Computed values

Formula & Space group & Functional & Result \\
\hline
Tl$_2$MgO$_2$ & R$\bar{3}$m & r2SCAN+D3(BJ) & mass per unit volume 9.292 g cm⁻³; mean nearest-neighbour (NN) spacing 2.305 angstrom; a 3.235 angstrom; cell length c 27.50 angstrom; mean Mg-site bond distance (CN = 6) 2.170 angstrom \\
Zr$_2$CO & R$\bar{3}$m & GGA-PBEsol & mass per unit volume 7.073 g cm⁻³; mean nearest-neighbour (NN) spacing 2.286 angstrom; a 3.259 angstrom; cell length c 16.11 angstrom; mean O-site bond distance (CN = 6) 2.367 angstrom \\